## tetragonal silica in I41/amd, no. 141
r2SCAN+D4 results
ΔE relative to P41212: 169.5 meV per atom